Simulation summary

At the DFT (PBEsol) level, the gadolinium vanadium oxide GdVO₄ (I4₁/amd) (+1.5% isotropic strain within the (100) plane) (remark: doubtful) shows a hole mass (harmonic mean over directions) of 5.068 m_e.
According to mBJ, Cd3ZnTe4 (R3m) has a hole mass (harmonic mean over directions) of 0.326 m_e.
According to SCAN, La₂MgO₆Si (R3̄) (-1.2% isotropic strain within the (0001) plane) has a hole mass (harmonic mean over directions) of 1.772 m_e.
According to DFT (r2SCAN), BeCd3S4 (I-42m) has a hole mass (harmonic mean over directions) of 0.430 m_e, a shear modulus (Hill average) of 24.53 GPa, a Young's modulus (Hill average) of 65.76 GPa, an elastic constant C11 of 90.36 GPa and an elastic constant C12 of 58.50 GPa.
At the AM05 level, Cd3Al2P4 (C2/c) shows a hole mass (harmonic mean over directions) of 0.249 m_e.
At the DFT (r2SCAN) level, the magnesium molybdenum nitride Mg₃MoN₄ (Pmn2₁) (remark: doubtful) shows a hole mass (harmonic mean over directions) of 1.693 m_e.
According to DFT (r2SCAN), the lanthanum sodium sulfide LaNa₃S₃ (R3̄) has a hole mass (harmonic mean over directions) of 1.267 m_e and a median energy of the optical transitions of 6.357 eV.
According to DFT (PBEsol), ordered Ge₀.₂₅Sn₀.₇₅O₂ (P2/m) has a hole mass (harmonic mean over directions) of 1.438 m_e.
At the DFT (r2SCAN) level, C3Se2 (Cmce) (on the lattice of C3S2) shows a hole mass (harmonic mean over directions) of 0.524 m_e.
At the MS1 level, HfKO₆TiY (F4̄3m) (at 2 GPa) shows a hole mass (harmonic mean over directions) of 1.205 m_e.
According to DFT (PBEsol), B4 MgSe ([112̄0] axis strained uniaxially by -1.5%) has a hole mass (harmonic mean over directions) of 0.549 m_e, an energy relative to the unstrained cell of 0.786 meV/atom and a uniaxial stress, positive in tension of -0.635 GPa.
At the DFT (r2SCAN) level, Ba5Hf4O13 (I4/mmm) (-2% uniaxial strain along [001]) (remark: doubtful) shows a hole mass (harmonic mean over directions) of 1.459 m_e.
According to r2SCAN+D3(BJ), C₂H₄O₂SSe (Pc) (at 1.5 GPa) has a hole mass (harmonic mean over directions) of 1.403 m_e.
At the DFT (r2SCAN) level, YTaN2O (Fmmm) (on the lattice of LaTaN2O) shows a hole mass (harmonic mean over directions) of 0.403 m_e.
According to PBEsol+D3(BJ), the lanthanum silver gold oxide La₂AgAuO₄ (P1̄) ([010] axis strained uniaxially by +1%) (remark: doubtful) has a hole mass (harmonic mean over directions) of 0.853 m_e.
According to DFT-LDA, NiAs-type MgTe (P6₃/mmc) ([11̄00] axis strained uniaxially by +1%) has a hole mass (harmonic mean over directions) of 0.275 m_e, an energy relative to the unstrained cell of 0.494 meV/atom and a uniaxial stress, positive in tension of 0.622 GPa.
According to rMS-RPBEl, the lead aluminum tantalum oxide Pb₂AlTaO₆ (P4/mmm) has a hole mass (harmonic mean over directions) of 0.490 m_e and a median energy of the optical transitions of 6.044 eV.
According to DFT (PBEsol), the gallium zirconium oxide Ga₂ZrO₅ (Cmcm) has a hole mass (harmonic mean over directions) of 1.479 m_e and a median energy of the optical transitions of 8.563 eV.
At the mBJ level, ilmenite-type MgGeO3 (R-3) (-1% uniaxial strain along [1-100]) (remark: doubtful) shows a hole mass (harmonic mean over directions) of 1.954 m_e.
At the DFT (r2SCAN) level, Y3Lu3Ta2O14 (C2) (+1.2% shear strain between [010] and [001]) shows a hole mass (harmonic mean over directions) of 1.775 m_e, an energy relative to the unstrained cell of 0.588 meV/atom and a shear stress of 1.213 GPa.
According to DFT (PBEsol), the potassium palladium mercury chloride K₂PdHg₂Cl₈ (C2/m) ((100)-plane biaxial strain: +3%, cell clamped out of plane) (remark: doubtful) has a hole mass (harmonic mean over directions) of 2.981 m_e.
At the DFT (PBEsol) level, Al₄As₄GaP (R3m) (shear strain of +1.12% between the [11̄00] and [112̄0] directions) shows a hole mass (harmonic mean over directions) of 0.223 m_e, an energy relative to the unstrained cell of 0.398 meV/atom and a shear stress of 0.508 GPa.
According to r2SCAN+D3(BJ)-ATM, C₅H₄N₂O₃Se₂ (P1̄) has a hole mass (harmonic mean over directions) of 2.268 m_e.
According to DFT-LDA, C₁₀H₁₄N₄O₃ (P1̄) (remark: doubtful) has a hole mass (harmonic mean over directions) of 7.506 m_e.